First-principles data

Task: estimate the HISS result for a regular Si-Si bond near the interface of SiO2 on relaxed Si0.75Ge0.25(001) (1.3 Å into the Si0.75Ge0.25 from interface 2, at a site bonded to 2 O + 2 Si) (remark: one site in one model; shallow levels aren't counted).
Answer: stable charge state q for E$_{F}$ anywhere in the Si$_{0.75}$Ge$_{0.25}$ band gap 0.00 e